{"compound": "gas-phase ligand exchange Ru(Me-amd)2(CO)2 + AlCl3 → Ru(Me-amd)Cl(CO)2 + Al(Me-amd)Cl2", "system": "Me-amd: N,N'-dimethylacetamidinate", "method": "r²SCAN-D4//ωB97X-D3(BJ)", "remark": "not checked against measurements", "H(TS) − ΣH(isolated starting reactants) at 298 K for step 1 of 2 on the singlet path [kJ mol⁻¹]": -139.9}
{"compound": "4H-silicon carbide", "system": "Sc incorporated on the Si sublattice paired with a C vacancy, ground-state configuration in each charge state", "method": "DD-r²SCAN", "remark": "not checked against measurements", "Ω_rel at q = 0 [Å3]": 5.0, "rate of change of formation energy with (001) in-plane biaxial tensile strain at charge 0 [meV/%]": -94, "lowest slope of formation energy vs. tensile strain among defect orientations, uniaxial stress along [100], charge 0 [meV/%]": -70, "strain derivative of the defect formation energy for uniaxial stress along [100] (tensile strain positive), charge state 0, maximum over defect orientations [meV/%]": 28}
{"compound": "HCOO adsorbed on F-precovered Mo(321) with 10.8 F atoms per nm²", "system": "1.11 nm² of surface per periodic cell", "method": "rev-vdW-DF2", "remark": "this method missed its lab check on clean surfaces", "formation energy w.r.t. H2O(g) + CH4(g) + H2(g) [eV]": 1.04, "adsorption energy penalty vs. the clean surface (positive = weaker binding) [eV]": 1.47}
{"compound": "adsorbed Cl atom on the Si-terminated Mo3Si(110) surface precovered with 14.8 F atoms/nm²", "system": "1.35 nm² of surface per periodic cell", "method": "rev-vdW-DF2", "remark": "this method missed its lab check on clean surfaces; the surface itself rearranges; the layer has a lower arrangement that the search missed; may include a further rebuilding of the surface", "chemisorption or physisorption energy (negative if bound) [eV]": -3.23}
{"compound": "cubic indium arsenide", "space_group": "F-43m", "system": "Sn incorporated on the As sublattice, q = +1, S = 2/2, without phonon–carrier scattering, n_def = 1×10²⁰ cm⁻³", "method": "HSE06 (partly with r²SCAN force constants) + T-matrix and Boltzmann transport", "remark": "the same calculation in r2SCAN missed its lab check on dopants that give free carriers; the defect's scattering is probably a little low; leaves out scattering by the defect's spin or reorientation; rough, as its electronic state depends on the k-points", "average inverse relaxation time for phonon-defect scattering at 0.5 THz [ns⁻¹]": 0.24, "average inverse relaxation time for phonon-defect scattering at 1 THz [ns⁻¹]": 16, "average inverse relaxation time for phonon-defect scattering at 1.5 THz [ns⁻¹]": 91, "average inverse relaxation time for phonon-defect scattering at 2 THz [ns⁻¹]": 55}
{"compound": "cobalt disilicide", "space_group": "Fm-3m", "system": "Hf on Si's site near Si on Co's site", "method": "PBEsol + defect scattering theory", "remark": "not checked against measurements", "residual resistivity per atomic percent in the dilute limit [μΩ cm per at.%]": 16.9}
{"compound": "amorphous In-Ga-Zn-O (In:Ga:Zn = 5:1:6)", "system": "metal with a share of the trapped electrons at interstitial H (charge -1; with two electrons trapped on metals)", "method": "LAK on r²SCAN geometries", "remark": "such values missed their lab check; a learned potential made the glass; most sites may ionize in a larger cell; some sites aren't minima in HSE06; most sites include a lasting rearrangement of the glass; most sites are probably less stable than at charge +1", "site-averaged magnitude of the ⁶⁷Zn NMR quadrupolar coupling C_Q (12 such Zn sites) [MHz]": 17.5, "unsigned ⁶⁷Zn QCC (C_Q), min. over 12 Zn sites [MHz]": 10.1, "unsigned ⁶⁷Zn QCC (C_Q), max. over 12 Zn sites [MHz]": 23.7, "standard deviation (1σ) of the magnitude of the ⁶⁷Zn quadrupolar coupling constant C_Q over 12 Zn sites [MHz]": 4.4}
{"compound": "hafnium nitride", "space_group": "Fm-3m", "system": "bound He–vacancy pair, with the vacancy on the N site,, He coordinated by 3 Hf and 3 N, vacancy formation energy included, He referenced to He gas and removed N to elemental N", "method": "r²SCAN+rVV10 on rescaled r²SCAN geometries", "remark": "not checked against measurements", "energy of solution ΔE_sol (ZPE not included) [eV]": 7.10, "solution energy including r2SCAN zero-point energy [eV]": 7.21}
{"compound": "low-cristobalite SiO2(101) surface with 4.9 F per 100 Å²", "system": "etch step (*O)2SiF2 + CF3(g) → (*O)SiF2(CF3) + *O• (CF3• breaking the Si-O back bond, from the Si side; once the site has reacted with 1 HF), computational cell spanning 1.63 nm² in the surface plane", "method": "HSE06-D3(BJ)//r²SCAN+rVV10 with a ωB97M-V cluster correction", "remark": "not checked against measurements", "energy change on adsorption of the intact reactant (negative if bound) [eV]": -0.16, "product energy relative to the separated reactants [eV]": 2.19}
{"compound": "fluorine diffusion along the Σ5 (210)[001] symmetric tilt grain boundary in fcc iridium", "method": "GGA-PBEsol", "remark": "the same calculation in r2SCAN missed its lab check", "relative energy of substitutional F, referenced to the most stable F state there [eV]": 0.00, "energy of the F–vacancy pair on the Ir lattice sites above the F ground-state configuration there [eV]": 0.70, "ΔE(F_i) relative to the most stable F state there [eV]": 0.26}
{"compound": "monoclinic HfO2", "space_group": "P21/c", "system": "C on O's site next to Sc on Hf's site, in its lowest form at each charge", "method": "r2SCAN meta-GGA", "remark": "the spin is unsure; the supercell may bias an open shell's anisotropy; not checked against measurements", "lowest principal value of the defect elastic dipole, q = +1, Fermi energy at the valence-band maximum (expansion positive) [eV]": -3.7, "intermediate principal double-force moment of the defect (elastic dipole, positive = expansive), charge +1, Fermi level at the top of the valence band [eV]": -0.6, "largest principal value of the elastic dipole tensor in charge state +1 with the Fermi level at the VBM (positive for lattice expansion) [eV]": 3.1}
{"compound": "amorphous In-Ga-Zn-O (In:Ga:Zn = 2:3:1)", "system": "Zn atom (bonded to 4 O; 2.49 Å from the defect) at an O vacancy (charge +2; the missing O was bonded to 2 Ga and 1 Zn; nearest metals Ga at 1.7 Å, Ga at 2.3 Å, Zn at 2.5 Å, Ga at 3.4 Å and Zn at 3.7 Å)", "method": "r2SCAN meta-GGA", "remark": "not checked against measurements; a learned potential made the glass; includes a lasting rearrangement of the glass; without the cell's charged background, about 0.2 eV higher per unit of positive charge; with the core hole its sign may differ", "initial-state zinc 1s core-electron binding energy minus its mean value in the film without defects [eV]": 0.34, "Zn 1s binding energy shift in the initial-state approximation, relative to the same atom without the defect [eV]": 0.27}
{"compound": "silicon-I", "system": "substitutional Au dopant paired with a Fe interstitial, ground-state configuration in each charge state", "method": "HSE06 hybrid DFT", "remark": "the spin is unsure", "Ω_rel at q = 0 [Å3]": 8.4, "minimum dE_f/dε over defect orientations for biaxial tensile strain in the (001) plane, charge state 0 [meV/%]": -177, "max. slope of formation energy vs. (001) biaxial tensile strain across orientational variants of the defect, charge 0 [meV/%]": -8, "lowest slope of formation energy vs. tensile strain among defect orientations, uniaxial stress along [110], charge 0 [meV/%]": -92, "strain derivative of the defect formation energy for uniaxial stress along [110] (tensile strain positive), charge state 0, maximum over defect orientations [meV/%]": 17}
{"compound": "Al2O3 on arsenic-terminated (001) GaAs", "system": "As atom (bonded to 1 As at 2.51 Å and 2 Ga at 2.52 to 2.56 Å; 0.0 Å from the defect's centre; 0.8 Å into the GaAs from the interface) at an As dangling bond (backed by two Ga) (charge +1; 0.8 Å into the GaAs from the interface) in a stack", "method": "PBEsol ΔSCF on HSE06 geometries", "remark": "atoms' shifts narrowly missed their lab check; one small model of the interface", "As 3d core-level shift relative to the mean binding energy inside defect-free GaAs [eV]": 0.42, "initial-state contribution to the As 3d core-level shift relative to the mean line position inside defect-free GaAs [eV]": 0.48, "screening part of ΔBE(As 3d) vs. avg. BE inside defect-free GaAs [eV]": -0.06}
{"compound": "(01-12) surface of InF3", "system": "ligand transfer F* + TiCl4 → Cl* + TiFCl3, which hands Cl to a top In atom (originally bonded to 6 F; already with 2 Cl in place of as many F), simulation cell with a 1.17 nm² cross-section parallel to the surface", "method": "r²SCAN+rVV10", "remark": "this method missed its lab check on barriers; a higher saddle may lie on the way; a lower path may exist; no saddle was found; the ligand ends on another atom", "overall barrier including desorption (largest rise from any state to a later one) [eV]": 1.74}
{"compound": "Pmc21 MgZnO2 doped with 1.3×10^21 cm^-3 W on Mg sites (6.25% substitution)", "system": "ordered alloy, periodic neutral dopants, undoped r2SCAN lattice, site symmetry m, no SOC", "method": "TASK on r²SCAN geometries", "remark": "not checked against measurements; another form is close in energy, and other methods may prefer it", "mean energy of the second-lowest minority-spin W d level in the conduction band relative to the VBM [eV]": 6.26, "onset of the second-lowest minority-spin W-d level in the conduction band above E_VBM [eV]": 5.87, "highest energy of the second-lowest minority-spin tungsten d level in the conduction band above the valence-band top [eV]": 6.60, "electron occupancy of the next-to-lowest minority-spin W d level lying in the conduction band [%]": 0.0, "W share of the second-lowest minority-spin W d level in the conduction band [%]": 53}
{"compound": "P substituting for Ni at the coincidence interface of Si-terminated NiSi2(111) with Ta-terminated WC-type TaN(0001)", "system": "Ni-site substitutional solute 0.8 Å off the interface plane, 1 solute per 0.88 nm², 7:12 surface-cell ratio, 10.9° in-plane rotation, TaN under -1% and -1% strain", "method": "r2SCAN meta-GGA", "remark": "not checked against measurements; an idealized interface, with no sites tried inside the TaN", "solute segregation energy, referenced to a substitutional site in bulk NiSi2 (negative values favour segregation) [eV]": -1.22}
{"compound": "titanium", "space_group": "P63/mmc", "system": "isolated 1.78 nm thick (10-11) slab, thickness 16 atomic layers, two Ti-terminated surfaces, each cut 0.37 Å above the underlying layer, T = 300 K, I ∥ [1-210]", "method": "r2SCAN meta-GGA", "remark": "not checked against measurements; magnetic here, unlike the bulk, perhaps spuriously; functionals differ widely on its moments", "G_ball/W [G₀/nm]": 11.4, "Sharvin conductance per unit area [×10¹⁵ S/m²]": 0.497, "specific ballistic conductance (G/A) divided by its bulk value": 0.813, "conductivity ratio σ/σ_bulk assuming equal, constant relaxation times": 0.758, "majority-spin fraction of the ballistic conductance [%]": 46}
{"compound": "an extra Mg atom in amorphous W4N", "system": "relaxed from the largest voids, mean over sites", "method": "r2SCAN meta-GGA", "remark": "this method missed its lab check; a learned potential made the glass; other atoms move most in some hops; the glass settled further at some sites; single hops understate the barrier to diffusion", "lowest hopping barrier (single jump) [eV]": 1.33, "solution energy at the saddle point of the lowest-barrier hop, relative to bulk Mg [eV]": 2.63}
{"compound": "clean Cu(111)", "system": "surface Cu atom (bonded to 9 Cu, and to O of the adsorbate; 0.1 Å above the adsorbate-free surface's top heavy atom; one of 4 alike) beside the adsorbed product of the step O2 → O* + O* (O2 dissociates at its O-O bond), adsorbate coverage of 1.14 per nm²", "method": "PBEsol ΔSCF on r²SCAN+rVV10 geometries", "remark": "the product may have lower forms", "Cu 2p3/2 binding energy (referenced to the Fermi level, calibrated to one measured line) [eV]": 932.42, "Cu 2p3/2 core-level shift with respect to the substrate line [eV]": -0.39}
{"compound": "thermal ALD of Ni on Ni(111) from NiCp(NO), then H2O2", "system": "doses: 10 Pa for 2 s then 100 Pa for 10 s, with 5 s purges", "method": "a mean-field microkinetic model on RPBE//rev-vdW-DF2 (worse than guessing on published processes)", "remark": "this model missed its lab check; the model has no sink for the precursor's carbon, so any that stays limits growth; no sign that the precursor is stable", "maximum deposition temperature within the ALD window, scanned from 50 to 400 °C [°C]": 400}
{"compound": "aqueous [Cu(C10H12N2O8)(OH)]³⁻", "system": "distorted octahedral, doublet, ligand bound by 2 amine N and 3 carboxyl O; ligand, in any protonation state: ethylenediaminetetraacetate", "method": "ωB97M-V/SMD//B3LYP-D4 with no outer waters", "Cu partial atomic charge (IAO) [e]": 1.36, "intrinsic atomic orbital charge on the ethylenediaminetetraacetate ligand [e]": -3.56, "hydroxo ligand charge q(OH) from IAO population analysis [e]": -0.81, "max q_IAO(H) [e]": 0.358, "spin density condensed to the copper atom": 0.74}
{"compound": "amorphous In-Zn oxide (In:Zn = 1:5)", "system": "Zn atom (bonded to 4 O; 3.76 Å from the defect) at an O vacancy holding one H (charge +1; as H on metal; the missing O was bonded to 4 Zn; nearest metals Zn at 1.9 Å, Zn at 1.9 Å, Zn at 2.1 Å, Zn at 2.6 Å and Zn at 3.2 Å)", "method": "HSE06 on r²SCAN geometries", "remark": "such values missed their lab check; a learned potential made the glass", "C_Q (e²qQ/h) of ⁶⁷Zn [MHz]": 10.3}
{"compound": "diamond-cubic germanium", "space_group": "Fd-3m", "system": "substitutional Al dopant paired with a substitutional S dopant, at the measured lattice, charge 0, spin 1/2, about C3v symmetry, nucleus: Ge with 3 Ge at 2.45 to 2.46 Å and 1 S at 2.51 Å, with the most spin, mean of 3 alike", "method": "r²SCAN on HSE06 geometries", "remark": "the cell is far too small for this state; sensitive to the k-mesh", "Voronoi atomic spin population ρ [electrons]": 0.124}
{"compound": "OH⁻ cleavage of Si-C in SiF3-CH2F(aq), a cluster model of a low-κ film as made or after plasma", "system": "explicit solvation by 3 further H2O, 1 mol dm⁻³ etchant, by an associative mechanism", "method": "ωB97M-V/SMD//B3LYP-D4", "remark": "this method missed its lab check", "gas-phase electronic contribution to ΔG‡ at 25 °C [kJ mol⁻¹]": 166.2, "continuum solvation correction ΔΔG_solv to the free-energy barrier at 25 °C [kJ mol⁻¹]": -22.8, "ZPE correction to the activation free energy at 25 °C [kJ mol⁻¹]": -11.6, "thermal enthalpy term ΔH‡_therm of the Gibbs energy of activation at 25 °C [kJ mol⁻¹]": -3.4, "-TΔS term in the Gibbs free energy barrier at 25 °C [kJ mol⁻¹]": 8.0}
{"compound": "A-lanthana", "system": "Ge incorporated on the La sublattice paired with N incorporated on the O sublattice, charge +1, spin 1/2, on the O site with 4 La at a mean 2.39 Å, about C1 symmetry, nucleus: La with 6 O at 2.35 to 2.75 Å and 1 N at 2.61 Å, 2.61 Å from the atom with the most spin", "method": "HSE06 hybrid DFT", "remark": "this charge is never the stable one; the isotropic part lacks core polarization", "smallest-magnitude principal value of the HFC tensor A(¹³⁹La) [MHz]": -4.54, "intermediate-magnitude principal value of the HFC tensor A(¹³⁹La) [MHz]": -5.63, "¹³⁹La A-tensor principal component (largest in magnitude) [MHz]": 17.9}
{"compound": "gaseous Sb(SiMe3)Cl", "system": "name: chloro(trimethylsilyl)antimony", "method": "ωB97M-V//ωB97X-D3(BJ)", "remark": "not checked against measurements", "first adiabatic ionization energy (cation relaxes to a rearranged structure) [eV]": 7.23}
{"compound": "β-gallium(III) oxide", "system": "Mg incorporated on the Ga sublattice paired with a Ga vacancy, on a 4-coordinated Ga (⟨Ga–O⟩ = 1.84 Å) and a 6-coordinated Ga (⟨Ga–O⟩ = 2.00 Å), M = 1 μB (q = +1) and 2 μB (q = 0), metastable structure at q = +1, 0", "method": "HISS", "remark": "the same atoms are lower as another defect; may be a broken-symmetry spin state; one charge is never the lowest (negative U); the pair isn't bound at some charges; the host also self-traps holes; such barriers missed their lab check, and real ones can be far lower", "Marcus hole-capture barrier, q = 0 [eV]": 0.02}
{"compound": "Ca at the coincidence interface of Cu(111) with β-Si3N4(0001)", "system": "one solute atom per 0.50 nm², matched at 9:1 surface cells, rotated by 0°, Si3N4 strained by -0.3% and -0.3%", "method": "RPBE", "remark": "the same calculation in r2SCAN missed its lab check; an idealized interface, with no sites tried inside the Si3N4; the conductor would break within itself first; the fracture surfaces are metastable", "solute-induced change in the work of separation per solute atom in the Rice-Wang model, solute on the Cu side after fracture (negative = embrittling) [eV]": -0.57}
{"compound": "Ta4N5", "space_group": "I4/m", "system": "bound B–vacancy pair, with the vacancy on the Ta site,, nearest neighbors of B: 3 N", "method": "r2SCAN meta-GGA", "remark": "rough, from a coarse k-mesh", "Ω_rel [Å3]": -1.2}
{"compound": "oxygen-vacancy–nitrogen complex near the interface of SiO2-capped polar GaN", "system": "a-SiO2/GaN(0001) Ga-face, interface 1, 0.7 Å into the a-SiO2", "method": "HSE06 hybrid DFT", "remark": "one site in one model; not checked against measurements", "Eb(N) at constant q = +1 (vs. free N atom, Eb > 0 means bound) [eV]": 4.40, "Eb(N) at constant q = 0 (vs. free N atom, Eb > 0 means bound) [eV]": 5.09, "Eb(N) at constant q = -1 (vs. free N atom, Eb > 0 means bound) [eV]": 6.51, "binding energy (BE) relative to gas-phase atomic N (EF − E_VBM = 0 in GaN, positive means bound) [eV]": 2.37, "N removal energy referenced to the free atom at EF = (Ec + Ev)/2 of GaN (positive if bound) [eV]": 4.78, "N removal energy referenced to the free atom at EF = Ev + Eg of GaN (positive if bound) [eV]": 6.37}
{"compound": "AlSc", "space_group": "Pm-3m", "system": "vacancy-mediated migration of Cr, replacing aluminum, with an aluminum-site vacancy as its partner", "method": "RPBE on r²SCAN geometries", "magnetic moment of the chromium atom in the minimum-energy configuration [μB]": 2.87}